Computed values

[HSE06] ordered Mg1.5Zn0.5GeO4 (R-3m, No. 166) (remark: doubtful: it includes the strain energy of another functional's geometry): formation energy referenced to the Fd-3m phases of Mg2GeO4 and Zn2GeO4 = -2.586 meV/atom